When AgSc2AsTe2 [R-3m, #166] is calculated with r2SCAN+rVV10, the heat of formation is -1.1 eV atom⁻¹.
When FeAlN2 [I-42d, #122] is calculated with r2SCAN, the heat of formation is -0.8 eV atom⁻¹.
We ran r2SCAN on LiTlMg4Zn2O8 [I4/mmm, #139] and found that its heat of formation is -2.1 eV atom⁻¹.
We ran r2SCAN on Pt2ZnGa2Ge [Pnma] and found that its heat of formation is -0.5 eV atom⁻¹.
When half-Heusler HfOsTe is calculated with r2SCAN+rVV10, the heat of formation is -0.5 eV atom⁻¹.
When LaAuO [R-3m, #166] is calculated with optB86b-vdW, the heat of formation is -2.2 eV atom⁻¹.
When CsCuGeSe3 [P2221, #17] is calculated with HSE06, the heat of formation is -0.6 eV atom⁻¹.
When Ti2CdN [P63/mmc, #194] is calculated with r2SCAN, the heat of formation is -1.1 eV atom⁻¹.
We ran r2SCAN on LaSi2 [P6/mmm, #191] and found that its heat of formation is -0.7 eV atom⁻¹. Measurements on LaSi2 (I41/amd) find a formation enthalpy of -183 kJ/mol (298 K).
We ran rev-vdW-DF2 on WMoSe2S2 [P-6m2, #187] and found that its heat of formation is -0.7 eV atom⁻¹.
We ran r2SCAN+rVV10 on Tl3TaS2 [P-6m2, #187] and found that its heat of formation is -0.7 eV atom⁻¹.
We ran r2SCAN+rVV10 on CsGaTe2 [C2/c] and found that its heat of formation is -0.9 eV atom⁻¹.